Compound	Symmetry	System	Theory	Remark	Defect formation energy [eV]	experiment
hcp Au	-	neutral Au vacancy (V_Au), pure-element reservoirs, 36-atom supercell	DFT (PBE)	-	0.44	Au (Fm-3m): vacancy formation energy = 0.97 eV
tetragonal Ti2PtAu	P4/mmm, tetragonal	neutral H at an interstitial site (H_i), pure-element reservoirs, 32-atom supercell	PET-OMat-S (machine-learned potential)	-	-0.05	-
SnGeSi	P3m1	neutral Si-on-Sn antisite (next to 1 Ge and 3 Si), 24-atom cell, from the pure elements	DFT (PBEsol)	-	-0.01	-
PbZrS2F2	-	neutral antisite Zr on the Pb sublattice (Zr_Pb) in a sheet, pure-element reservoirs, 24-atom supercell	DFT (PBE)	doubtful: it includes the strain energy of another functional's geometry	-0.64	-
orthorhombic SnGeO4	Cmmm, orthorhombic	neutral vacancy on the O sublattice (V_O) (next to 1 Ge and 2 Sn), pure-element reservoirs, 24-atom supercell	SevenNet-l3i5 (machine-learned potential)	-	3.86	-
tetragonal ScGa2AlN4	P-42m, tetragonal	neutral antisite Sc on the Al sublattice (Sc_Al), pure-element reservoirs, 32-atom supercell	revTPSS	doubtful: it includes the strain energy of another functional's geometry	0.02	-
C15 ZrW2	-	neutral vacancy on the Zr sublattice (V_Zr), 24-atom host supercell, W-rich regime	PET-OMat-S (machine-learned potential)	-	4.94	-
monoclinic Mg2GaAl3O8	Cm, monoclinic	neutral vacancy on the O sublattice (V_O) (site 2 of 8), pure-element reservoirs, 28-atom supercell	PBEsol+D3	doubtful: it includes the strain energy of another functional's geometry	4.22	-
Hf2CSn MAX phase	P63/mmc	neutral O interstitial, 32-atom cell, from the pure elements	PW91	doubtful: it includes the strain energy of another functional's geometry	-2.38	-
Mo2V2SeTe7	P3m1	neutral Mo vacancy (site 1 of 2), 36-atom cell, from the pure elements	r2SCAN+rVV10	-	3.78	-
rhombohedral Li2IrReO6	R-3, rhombohedral	neutral vacancy on the Re sublattice (V_Re), pure-element reservoirs, 40-atom supercell	SevenNet-0 (machine-learned potential)	-	6.15	-
HfSnGe2Si2N8	P1	neutral Ge vacancy (site 1 of 2), 28-atom cell, from the pure elements	DFT (PBEsol)	-	6.01	-
orthorhombic Ge5Si	Imm2, orthorhombic	neutral antisite Ge on the Si sublattice (Ge_Si), 54-atom supercell at -0.75% equibiaxial strain parallel to (001), Ge-rich growth conditions	DFT (PBEsol)	doubtful	0.04	-
trigonal SnSSe	P3m1, trigonal	neutral vacancy on the S sublattice (V_S) (site 4 of 4), pure-element reservoirs, 36-atom supercell	PET-MAD-S 1.6+D3(BJ) (machine-learned potential)	-	1.78	-
In2PAs	Pm	neutral As vacancy (site 2 of 3), 24-atom cell, from the pure elements	DFT (PBE)	doubtful: it includes the strain energy of another functional's geometry	1.83	-
alpha-MnSO4	-	neutral vacancy on the Mn sublattice (V_Mn), pure-element reservoirs, 36-atom supercell	DFT (PBE)	-	2.62	-
rhombohedral Sb2S3	R-3m, rhombohedral	neutral vacancy on the Sb sublattice (V_Sb), 35-atom supercell at +1.5% equibiaxial strain parallel to (0001), S-rich growth conditions	DFT-LDA	doubtful: it includes the strain energy of another functional's geometry	1.32	-
tetragonal LiTiO2	I41/amd, tetragonal	neutral C at an interstitial site (C_i), pure-element reservoirs, 32-atom supercell	RPBE	doubtful: it includes the strain energy of another functional's geometry	5.32	-
trigonal HfSn3S7Se	P3m1, trigonal	neutral antisite Se on the S sublattice (Se_S) (site 4 of 7), pure-element reservoirs, 36-atom supercell	PET-MAD-S 1.6+D3(BJ) (machine-learned potential)	-	0.28	-
cubic MnZrF6	-	neutral vacancy on the Mn sublattice (V_Mn), pure-element reservoirs, 32-atom supercell	r2SCAN meta-GGA	-	7.84	-
monoclinic CdMg3O4	Pm, monoclinic	neutral vacancy on the O sublattice (V_O) (site 3 of 4), pure-element reservoirs, 32-atom supercell	DFT (PBEsol)	-	4.54	-
rhombohedral In2SeS	R3m, rhombohedral	neutral vacancy on the In sublattice (V_In) (next to 1 In and 3 Se), pure-element reservoirs, 28-atom supercell	optB88-vdW	doubtful: it includes the strain energy of another functional's geometry	2.33	-
Ruddlesden–Popper Sr3Ir2O7	Ccce, orthorhombic	neutral vacancy on the Ir sublattice (V_Ir), pure-element reservoirs, 48-atom supercell	r2SCAN meta-GGA	-	1.92	-
Sn2PtSSe5	P3m1	neutral S-on-Sn antisite (site 2 of 2), 36-atom cell, from the pure elements	PET-OMat-S (machine-learned potential)	doubtful: it includes the strain energy of another functional's geometry	2.21	-
monoclinic La3YO6	Cm, monoclinic	neutral antisite Y on the La sublattice (Y_La) (site 2 of 3), pure-element reservoirs, 30-atom supercell	DFT-LDA	-	-0.33	-
tetragonal BaPdF4	I4/mcm, tetragonal	neutral vacancy on the Pd sublattice (V_Pd), pure-element reservoirs, 24-atom supercell	DFT (PBEsol)	doubtful: it includes the strain energy of another functional's geometry	1.36	-
CuAl7	P2/m	neutral Al vacancy (site 1 of 5), 32-atom cell, Cu-rich	DFT-LDA	doubtful: it includes the strain energy of another functional's geometry	0.68	-
Mg4GeSiO8	P3m1	neutral O vacancy (site 4 of 4), 28-atom cell, from the pure elements	DFT (PBEsol)	doubtful	4.28	-
tetragonal Li6ZnO4	P42/nmc, tetragonal	neutral H at an interstitial site (H_i), pure-element reservoirs, 44-atom supercell	DFT (PBE)	-	2.31	-
hexagonal HfMoN2	P-6m2, hexagonal	neutral vacancy on the N sublattice (V_N) (next to 3 Hf and 2 Mo), pure-element reservoirs, 32-atom supercell	DFT (PBEsol)	-	2.10	-
ZB GaAs	-	neutral As self-interstitial (As_i), 32-atom host supercell, As-rich regime	PET-OMat-S (machine-learned potential)	-	3.16	-
dhcp Al	-	neutral Al vacancy (V_Al) (site 1 of 2), pure-element reservoirs, 48-atom supercell	DFT (PBEsol)	doubtful	0.64	-